[HSE06-D3(BJ) on r2SCAN+rVV10 geometries] one CO molecule on free-standing monolayer 1H-MoS2, vacancy of one Mo plus all six S neighbours, chemisorbed (remark: one such state, which may not be the lowest): largest antiparallel atomic moment, magnitude in the PAW sphere = 0.83 Bohr magnetons, μ_max (PAW sphere) = 0.90 Bohr magnetons, calculated HOMO–LUMO gap at the Γ point in a periodic sheet of 74 atoms = 0.81 eV